Calculated properties

Formula; System; Functional; Remark; Result
a stack of pseudomorphic GaP on Si(001); interface 2; hybrid DFT (HSE06); not checked against measurements; conduction band offset (CBM of GaP less that of Si) 0.34 eV
pseudomorphically strained Al0.5Ga0.5N layer on GaN(0001); interface 1, the Ga face, (0001), of GaN against Al0.5Ga0.5N; hybrid DFT (HSE06); "the alloy is an ordered stand-in; not checked against measurements"; conduction band offset (CBM of Al0.5Ga0.5N less that of GaN) 0.58 eV
SnS2 monolayer supported on a polar α-In2Se3-like Ga2Se3 monolayer; 1×1 on 1×1 cells, the polar layer strained to fit, the polar layer's dipole towards SnS2, which lies on its fourfold side; rev-vdW-DF2; "not checked against measurements; rough, as the gap is nearly or fully closed"; "conduction band discontinuity, E_c(SnS2) − E_c(polar layer) -0.974 eV; conduction band edge E_c of SnS2 with respect to the vacuum level beneath the polar layer -5.900 eV"
monolayer InSe on a polar monolayer of α-In2Se3-type Al2Te3; 1×1 on 1×1 cells, the polar layer strained to fit, the polar layer's dipole away from InSe, which lies on its sixfold side; rev-vdW-DF2 with spin-orbit coupling; not checked against measurements; "conduction band discontinuity, E_c(InSe) − E_c(polar layer) 0.227 eV; conduction band edge E_c of InSe with respect to the vacuum level beneath the polar layer -3.314 eV"
pseudomorphically strained In0.5Al0.5As layer on In0.5Ga0.5As(001); interface 1; TASK; "the alloy is an ordered stand-in; not checked against measurements"; conduction band offset (CBM of In0.5Al0.5As less that of In0.5Ga0.5As) 0.80 eV
PtS2/CuInP2S6 heterostructure (monolayer on polar monolayer); √3×√3 on 1×1 cells, rotated by 30°, the polar layer strained to fit, the polar layer's dipole towards PtS2, which lies on its side with the Cu; rev-vdW-DF2 with spin-orbit coupling; not checked against measurements; "conduction band discontinuity, E_c(PtS2) − E_c(polar layer) -0.609 eV; conduction band edge E_c of PtS2 with respect to the vacuum level beneath the polar layer -5.276 eV"
heterostructure of monolayer Bi2Se3 on polar monolayer α-In2Se3; 1×1 on 1×1 cells, the polar layer strained to fit, the polar layer's dipole towards Bi2Se3, which lies on its fourfold side; HSE06 on r²SCAN+rVV10 geometries; not checked against measurements; "conduction band discontinuity, E_c(Bi2Se3) − E_c(polar layer) -0.903 eV; conduction band edge E_c of Bi2Se3 with respect to the vacuum level beneath the polar layer -6.303 eV"
pseudomorphically strained Al0.25Ga0.75N layer on GaN(0001); interface 2, the N face, (000-1), of GaN against Al0.25Ga0.75N; HISS; "the alloy is an ordered stand-in; not checked against measurements"; conduction band offset (CBM of Al0.25Ga0.75N less that of GaN) 0.30 eV
monolayer GaSe-type AlS on a polar monolayer of CuInP2S6; √3×√3 on 1×1 cells, rotated by 30°, the polar layer strained to fit, the polar layer's dipole towards GaSe-type AlS, which lies on its side with the Cu; rev-vdW-DF2 with spin-orbit coupling; not checked against measurements; "conduction band offset (GaSe-type AlS's edge minus the polar layer's) 0.124 eV; conduction band edge of GaSe-type AlS relative to the vacuum below the polar layer -4.805 eV"
stack of pseudomorphic Si0.5Ge0.5 on Si(001); interface 1; DFT (r2SCAN); not checked against measurements; conduction band offset (CBM of Si less that of Si0.5Ge0.5) -0.14 eV
a stack of pseudomorphic In0.5Ga0.5P on GaAs(001); interface 2; TASK; "the alloy is an ordered stand-in; not checked against measurements"; conduction band offset (CBM of In0.5Ga0.5P less that of GaAs) 0.22 eV
a stack of pseudomorphic Ge on Si0.25Ge0.75(001); interface 2; TASK; not checked against measurements; conduction band offset (CBM of Si0.25Ge0.75 less that of Ge) -0.13 eV